Simulation summary

Os3As2S4 [P21, #4] was studied in r2SCAN, where its shear modulus of elasticity equals 121 GPa and its E-modulus equals 296 GPa.
RuZrB [Pmma, #51] was studied in r2SCAN, where its shear modulus of elasticity equals 144 GPa and its E-modulus equals 358 GPa.